Calculated properties

Within r2SCAN, monoclinic Ba2 Ca1 Mg1 Se4 in P2/m, monoclinic is found to have a ΔHf of -2.05 eV atom⁻¹. Within LDA, monoclinic Cd1 K2 S3 Si1 Te1 in Cm, monoclinic (remark: doubtful: it includes the strain energy of another functional's geometry) is found to have a ΔHf of -0.85 eV atom⁻¹.